DFT results

crystal; symmetry; theory; result
Sn2Sb2Se5; P-3m1; r2SCAN+rVV10; "Bader partial charge averaged over Sn sites 0.93 e; Bader partial charge averaged over Sb sites 0.97 e; Bader partial charge averaged over Se sites -0.76 e"
Ba₄Sr₅Ir; I4/mmm, no. 139; r2SCAN; "Bader partial charge averaged over Ba sites 0.13 e; Bader partial charge averaged over Sr sites 0.53 e; Bader partial charge averaged over Ir sites -3.16 e"
C₁₁H₁₁Cl₄N₃OPd; P1̄, no. 2; r2SCAN+rVV10; "Bader partial charge averaged over Pd sites 0.66 e; Bader partial charge averaged over C sites 0.37 e; Bader partial charge averaged over O sites -1.19 e; Bader partial charge averaged over N sites -1.35 e; Bader partial charge averaged over H sites 0.25 e; Bader partial charge averaged over Cl sites -0.56 e"
Hf4TaZn3; P4/mmm; r2SCAN; "Bader partial charge averaged over Hf sites 1.02 e; Bader partial charge averaged over Ta sites -0.85 e; Bader partial charge averaged over Zn sites -1.08 e"
ThCr2Si2-type LaCo₂P₂; I4/mmm, no. 139; r2SCAN; "Bader partial charge averaged over La sites 1.55 e; Bader partial charge averaged over Co sites 0.09 e; Bader partial charge averaged over P sites -0.86 e"
NiPdZnGa; F4̄3m, no. 216; r2SCAN; "Bader partial charge averaged over Ni sites -0.19 e; Bader partial charge averaged over Pd sites -0.67 e; Bader partial charge averaged over Zn sites 0.41 e; Bader partial charge averaged over Ga sites 0.44 e"
AuSeBr; Pnma, no. 62; r2SCAN+rVV10; "Bader partial charge averaged over Au sites 0.28 e; Bader partial charge averaged over Se sites 0.09 e; Bader partial charge averaged over Br sites -0.37 e"
ZrAuB; Cmcm, no. 63; r2SCAN; "Bader partial charge averaged over Zr sites 1.69 e; Bader partial charge averaged over Au sites -0.73 e; Bader partial charge averaged over B sites -0.96 e"
Zr3Pd3In2Al; Amm2; r2SCAN; "Bader partial charge averaged over Zr sites 1.60 e; Bader partial charge averaged over Pd sites -1.89 e; Bader partial charge averaged over In sites -0.19 e; Bader partial charge averaged over Al sites 1.24 e"
Cs₂LiIrBr₆; P3̄m1, no. 164; r2SCAN+rVV10; "Bader partial charge averaged over Cs sites 0.85 e; Bader partial charge averaged over Li sites 0.90 e; Bader partial charge averaged over Ir sites 0.68 e; Bader partial charge averaged over Br sites -0.55 e"
Y₂ScAg₆; C2/m, no. 12; r2SCAN; "Bader partial charge averaged over Y sites 1.66 e; Bader partial charge averaged over Sc sites 1.56 e; Bader partial charge averaged over Ag sites -0.81 e"
Zr4InC2Sb; P-6m2; r2SCAN; "Bader partial charge averaged over Zr sites 1.62 e; Bader partial charge averaged over In sites -0.96 e; Bader partial charge averaged over C sites -2.23 e; Bader partial charge averaged over Sb sites -1.05 e"